Relaxed structures from a DFT study of Pt(MeCp)Me3 adsorbed on hydroxylated α-Al2O3(0001), with 15.3 bridging OH per nm²

They can include metastable forms and reference structures, such as a clean host or a free molecule. Learned potentials proposed many of the starting structures, and made any amorphous part.

A slab (Al49C9H37O84Pt), relaxed in r2SCAN+rVV10 with the first 35 atoms held:
180
Lattice="12.5758 0 0 -6.2879 10.891 0 0 0 28" pbc="T T F"
Al 0.001 0 5
Al 8.085 1.556 5
Al 3.594 3.112 5
Al -0.897 4.668 5
Al 7.187 6.224 5
Al 2.696 7.78 5
Al -1.796 9.335 5
O 11.002 0.59 5.137
O 1.299 1.069 5.137
O 3.871 1.453 5.137
O 6.511 2.146 5.137
O 9.383 2.625 5.137
O -0.621 3.009 5.137
O 2.019 3.702 5.137
O 4.892 4.181 5.137
O 7.464 4.565 5.137
O -2.472 5.258 5.137
O 0.401 5.737 5.137
O 2.972 6.121 5.137
O 5.612 6.814 5.137
O -4.091 7.293 5.137
O -1.519 7.677 5.137
O 1.121 8.369 5.137
O 3.994 8.848 5.137
O 6.565 9.233 5.137
O -3.37 9.925 5.137
O -0.498 10.404 5.137
O 2.074 10.789 5.137
Al 5.391 1.038 6.002
Al 0.899 2.594 6.002
Al 8.984 4.149 6.002
Al 4.492 5.705 6.002
Al 0.001 7.261 6.002
Al -4.49 8.817 6.002
Al 3.594 10.373 6.002
Al 2.696 0.519 6.28
Al 10.78 2.075 6.281
Al 6.289 3.631 6.281
Al 1.797 5.187 6.281
Al -2.694 6.742 6.281
Al 5.39 8.298 6.281
Al 0.899 9.854 6.281
O 4.276 0.066 7.279
O 6.789 0.559 7.278
O 9.598 0.933 7.28
O -0.216 1.622 7.28
O 2.297 2.115 7.278
O 5.107 2.489 7.279
O 7.869 3.177 7.282
O 10.382 3.671 7.279
O 0.614 4.045 7.279
O 3.377 4.733 7.281
O 5.891 5.227 7.279
O 8.699 5.6 7.28
O -1.114 6.288 7.28
O 1.399 6.783 7.279
O 4.208 7.156 7.279
O 6.97 7.845 7.281
O -3.092 8.338 7.276
O -0.283 8.712 7.278
O 2.479 9.401 7.281
O 4.992 9.895 7.279
O -4.775 10.268 7.278
Al 0.001 0 8.149
Al -1.795 9.334 8.148
Al 8.086 1.554 8.152
Al 3.595 3.111 8.151
Al -0.897 4.666 8.151
Al 7.187 6.222 8.151
Al 2.697 7.778 8.152
Al 5.388 1.038 8.611
Al 0.897 2.595 8.611
Al 8.98 4.15 8.612
Al 4.489 5.706 8.613
Al -0.002 7.262 8.612
Al -4.494 8.817 8.61
Al 3.591 10.374 8.613
O 8.361 0.121 9.466
O 11.187 0.48 9.468
O 1.111 0.963 9.464
O 3.868 1.678 9.46
O 6.694 2.034 9.469
O 9.197 2.521 9.468
O -0.621 3.231 9.466
O 2.202 3.592 9.465
O 4.705 4.076 9.468
O 7.461 4.788 9.466
O -2.288 5.145 9.469
O 0.214 5.632 9.467
O 2.971 6.345 9.465
O 5.795 6.701 9.47
O 8.298 7.187 9.466
O -1.521 7.899 9.462
O 1.304 8.257 9.47
O 3.807 8.743 9.465
O 6.563 9.455 9.464
O -3.185 9.812 9.461
O -0.682 10.298 9.463
Al 2.698 0.518 10.384
Al 10.78 2.073 10.387
Al 6.286 3.628 10.39
Al 1.799 5.185 10.387
Al -2.693 6.741 10.387
Al 5.39 8.298 10.389
Al 0.899 9.852 10.391
Al 12.562 0.018 10.719
Al 8.061 1.576 10.723
Al 3.568 3.13 10.723
Al -0.919 4.69 10.722
Al 7.164 6.242 10.722
Al 2.673 7.8 10.723
Al -1.817 9.353 10.714
O 6.936 0.444 11.61
H 4.821 0.606 11.64
O 9.604 1.104 11.574
O -0.414 1.541 11.633
O 2.434 2 11.593
H 0.343 2.154 11.637
O 5.109 2.655 11.568
O 7.661 3.098 11.63
O -2.042 3.554 11.612
H 8.413 3.714 11.649
O 0.62 4.213 11.572
O 3.169 4.651 11.63
O 6.039 5.113 11.613
O 8.706 5.766 11.569
O -1.323 6.209 11.629
O 1.55 6.667 11.611
O 4.216 7.327 11.572
O 6.772 7.771 11.626
O -2.946 8.224 11.604
H 7.526 8.385 11.61
O -0.28 8.88 11.569
O 2.272 9.322 11.629
O 5.13 9.787 11.593
H 3.024 9.938 11.646
O -4.76 10.43 11.561
O -2.217 10.879 11.611
H 3.924 5.262 11.653
H -0.574 6.828 11.655
H 7.322 0.158 12.442
H -1.639 3.272 12.437
H 6.432 4.819 12.438
H 1.946 6.383 12.439
H -2.562 7.954 12.442
H 9.751 1.382 12.478
H 2.776 1.743 12.453
H 5.262 2.895 12.482
H 0.787 4.486 12.473
H 8.882 6.023 12.473
H 4.378 7.581 12.48
H -0.13 9.132 12.48
H 5.443 9.538 12.465
H -4.548 10.637 12.473
H 0.021 0.533 13.702
H -2.401 9.769 13.712
H 6.998 8.804 13.777
H 3.928 1.165 14.073
H 2.47 2.114 14.497
C 6.824 9.45 14.63
C -6.097 10.826 14.59
C -2.414 9.588 14.787
C 3.235 1.431 14.876
H -2.557 8.525 15.002
H -1.466 9.912 15.218
Pt -4 10.632 15.596
H 3.79 1.941 15.664
C 0.075 0.395 15.944
C 6.925 9.057 16.004
H -0.195 1.393 16.255
H 7.152 8.066 16.368
C 6.62 10.191 16.814
H 4.488 0.266 17.005
C -2.81 10.837 17.259
H -2.758 9.876 17.774
H 3.024 0.692 17.915
C 6.562 10.216 18.302
H 5.58 9.886 18.648
H 0.442 0.331 18.688
H -5.267 9.553 18.74

A slab (Al49C9H37O84Pt), relaxed in r2SCAN+rVV10 with the first 35 atoms held:
180
Lattice="12.5758 0 0 -6.2879 10.891 0 0 0 28" pbc="T T F"
Al 0.001 0 5
Al 8.085 1.556 5
Al 3.594 3.112 5
Al -0.897 4.668 5
Al 7.187 6.224 5
Al 2.696 7.78 5
Al -1.796 9.335 5
O 11.002 0.59 5.137
O 1.299 1.069 5.137
O 3.871 1.453 5.137
O 6.511 2.146 5.137
O 9.383 2.625 5.137
O -0.621 3.009 5.137
O 2.019 3.702 5.137
O 4.892 4.181 5.137
O 7.464 4.565 5.137
O -2.472 5.258 5.137
O 0.401 5.737 5.137
O 2.972 6.121 5.137
O 5.612 6.814 5.137
O -4.091 7.293 5.137
O -1.519 7.677 5.137
O 1.121 8.369 5.137
O 3.994 8.848 5.137
O 6.565 9.233 5.137
O -3.37 9.925 5.137
O -0.498 10.404 5.137
O 2.074 10.789 5.137
Al 5.391 1.038 6.002
Al 0.899 2.594 6.002
Al 8.984 4.149 6.002
Al 4.492 5.705 6.002
Al 0.001 7.261 6.002
Al -4.49 8.817 6.002
Al 3.594 10.373 6.002
Al 2.696 0.519 6.281
Al 10.78 2.075 6.281
Al 6.289 3.631 6.281
Al 1.798 5.187 6.281
Al -2.694 6.743 6.281
Al 5.39 8.299 6.281
Al 0.899 9.854 6.281
O 4.277 0.067 7.28
O 6.789 0.56 7.279
O 9.598 0.933 7.28
O -0.216 1.621 7.281
O 2.298 2.115 7.279
O 5.107 2.489 7.28
O 7.868 3.177 7.282
O 10.382 3.671 7.278
O 0.615 4.044 7.278
O 3.377 4.733 7.281
O 5.891 5.226 7.277
O 8.699 5.599 7.278
O -1.115 6.289 7.282
O 1.399 6.783 7.279
O 4.207 7.156 7.278
O 6.97 7.845 7.278
O -3.091 8.338 7.277
O -0.283 8.713 7.28
O 2.478 9.401 7.282
O 4.991 9.895 7.278
O -4.774 10.268 7.278
Al -0.897 4.666 8.149
Al 7.187 6.223 8.148
Al 8.085 1.555 8.152
Al 3.595 3.11 8.153
Al 2.696 7.778 8.152
Al -1.795 9.336 8.151
Al -6.286 10.889 8.151
Al 5.388 1.04 8.613
Al 0.898 2.593 8.611
Al 8.979 4.151 8.611
Al 4.489 5.705 8.612
Al -0.003 7.262 8.611
Al -4.492 8.818 8.61
Al 3.59 10.374 8.611
O 8.361 0.123 9.465
O 11.185 0.478 9.469
O 1.111 0.963 9.466
O 3.869 1.676 9.466
O 6.695 2.035 9.472
O 9.198 2.523 9.468
O -0.622 3.232 9.463
O 2.203 3.589 9.469
O 4.705 4.075 9.467
O 7.461 4.787 9.465
O -2.291 5.141 9.472
O 0.216 5.63 9.462
O 2.97 6.345 9.464
O 5.795 6.702 9.462
O 8.299 7.185 9.459
O -1.519 7.903 9.466
O 1.301 8.258 9.473
O 3.805 8.744 9.466
O 6.561 9.456 9.459
O -3.184 9.816 9.462
O -0.682 10.303 9.469
Al 2.695 0.517 10.388
Al 10.781 2.074 10.38
Al 6.288 3.631 10.395
Al 1.8 5.185 10.388
Al -2.695 6.741 10.391
Al 5.39 8.296 10.382
Al 0.901 9.855 10.387
Al 12.554 0.019 10.724
Al 8.064 1.581 10.723
Al 3.571 3.131 10.726
Al -0.917 4.686 10.717
Al 7.166 6.24 10.715
Al 2.673 7.8 10.724
Al -1.819 9.354 10.721
O 6.946 0.444 11.619
O 9.606 1.106 11.57
O -0.419 1.544 11.627
O 2.441 2 11.605
H 0.346 2.144 11.643
O 5.111 2.654 11.573
O 7.66 3.099 11.633
O -2.023 3.552 11.636
O 0.623 4.216 11.57
O 3.171 4.654 11.628
O 6.034 5.117 11.603
H 3.926 5.267 11.649
O 8.704 5.775 11.579
O -1.313 6.216 11.604
O 1.547 6.669 11.61
H -0.561 6.831 11.619
O 4.216 7.324 11.568
O 6.768 7.771 11.611
O -2.962 8.228 11.582
H 7.524 8.384 11.606
O -0.282 8.889 11.588
O 2.274 9.323 11.629
O 5.141 9.778 11.609
H 3.03 9.934 11.648
O -4.767 10.433 11.558
O -2.222 10.873 11.633
H 4.813 0.604 11.658
H 8.403 3.725 11.666
H 7.37 0.159 12.432
H 2.808 1.715 12.445
H -1.552 3.2 12.397
H 1.935 6.385 12.441
H 5.531 9.499 12.441
H 9.764 1.386 12.471
H 5.281 2.916 12.477
H 0.785 4.48 12.476
H 6.401 4.872 12.456
H 8.822 6.071 12.485
H 4.381 7.58 12.475
H -2.695 7.982 12.471
H -0.142 9.248 12.464
H -4.576 10.607 12.479
H -2.028 5.054 13.69
H -0.941 7.462 13.812
H -4.8 8.667 13.83
H 6.988 6.727 13.85
H -3.195 9.331 14.2
H 7.705 5.152 14.294
C -1.855 5.606 14.603
C -4.072 8.835 14.624
C 7.408 6.138 14.667
C -1.286 6.9 14.667
H 6.652 6.001 15.441
H -4.506 9.482 15.388
Pt -3.474 7.032 15.454
C -2.155 5.194 15.945
C -1.236 7.302 16.041
H 9.993 4.247 16.242
H -0.833 8.227 16.423
H 6.919 7.948 16.671
C -1.751 6.231 16.832
C 7.88 7.572 17.02
H 7.714 6.694 17.648
H -4.196 8.351 17.598
C -1.839 6.199 18.318
H -2.623 5.519 18.653
H -0.895 5.853 18.746
H -2.046 7.188 18.727
